{"formula": "monoclinic CuMo2O7", "sg": "C2", "xc": "HSE06, on the structure from r2SCAN", "high-frequency dielectric constant": 4.80}